When Cs5Y3Cr2S10 (cesium yttrium chromium sulfide) in No. 164 is calculated with r2SCAN+rVV10 (remark: the magnetic order is undecided), the largest atomic moment is 3.01 μB, the magnetisation is 0.00 T and the lead of parallel spins over the best other order is 0.0 meV per magnetic atom.